Q: What does r2SCAN give for the V<sub>Be</sub>–V<sub>Be</sub> complex in wurtzite beryllium oxide (in its lowest form at each charge) (remark: not checked against measurements)?
A: The lowest principal value of the defect elastic dipole, q = -2, Fermi energy at the valence-band maximum (expansion positive) is 0.4 eV, the middle eigenvalue of the elastic dipole tensor, charge state -2, E<sub>F</sub> at the valence band maximum (positive for lattice expansion) is 11.9 eV and the most positive principal value of the elastic dipole tensor for charge state -2, Fermi level pinned at the VBM (positive for an expansive defect) is 12.3 eV.

Q: What does r2SCAN give for F on N's site with added H near the interface of Si3N4 on the polar faces of GaN (1.2 Å into the GaN from interface 1, the Ga face, (0001), of GaN against Si3N4) (remark: one site in one model; its depth differs with its charge; this method missed its lab check)?
A: The r(N-H) at charge +3 is 1.029 angstrom, the harmonic N-H bond-stretching frequency, q = +3 is 3310 1/cm, the anharmonic N–H stretch-mode frequency at charge state +3 is 3139 1/cm, the harmonic N–D stretching frequency, charge state +3 is 2419 1/cm and the N-D local vibrational mode (LVM) frequency with anharmonic correction, charge state +3 is 2328 1/cm.

Task: estimate the DD-r2SCAN result for N on O's site next to N on O's site in monoclinic HfO2 [P21/c] (on the O site with 3 Hf neighbours at a mean 2.08 Å and the O site with 3 Hf neighbours at a mean 2.08 Å, net spin 1 μB at charge +3 and 2 μB at charge +2, in a metastable form at charge +2) (remark: it has rearranged away from the named sites).
Answer: total mass-weighted distortion ΔQ (+3/+2) 2.96 amu^½ Å and largest atomic displacement between the +3 and +2 charge states 0.35 angstrom

Q: What does HSE06-D3(BJ)//r2SCAN+rVV10 with a ωB97M-V cluster correction give for the reaction SiH4(g) + Cl* → SiH3* + HCl(g) (exchange with a surface group; the two bonds swap partners) at a surface Si atom on Cl-passivated Si(111) (1.15 nm² cell) (remark: not checked against measurements; a lower path may exist)?
A: The forward barrier from the adsorbed state is 4.40 eV, the transition-state energy relative to the separated reactants is 4.23 eV, the back-reaction barrier from the surface-bound products is 3.75 eV and the largest energy rise from any state to any later state along the reaction coordinate, including product desorption is 4.40 eV.